Computed values

Q: What does RPA@r²SCAN give for BaCaGe2O6 (Fm-3m)?
A: The E_form is -2.4 eV/atom.

Q: What does vdW-DF-cx give for Ti2O (Cmcm) (remark: doubtful: it includes the strain energy of another functional's geometry)?
A: The E_form is -2.0 eV/atom.

Task: estimate the DFT-PBEsol result for ZnInAlS4 (I-4).
Answer: E_form -0.8 eV/atom

Q: What does DFT-r2SCAN give for YAu2Cd (Fm-3m, #225)?
A: The E_form is -0.7 eV/atom.

Task: estimate the PET-OMAD-S+D3(BJ) (machine-learned potential) result for KIrS2 (R3m, #160).
Answer: E_form -0.9 eV/atom

Q: What does WC give for Rh2AuAl (P4/mmm)?
A: The E_form is -0.4 eV/atom.

Task: estimate the PET-MAD-S 1.6 (machine-learned potential) result for In3Al2NAs4 (R3m, #160).
Answer: E_form -0.3 eV/atom

Task: estimate the MACE-MPA-0 (machine-learned potential) result for MnPd7 (Fm-3m, #225) (remark: not the ground state).
Answer: E_form -0.1 eV/atom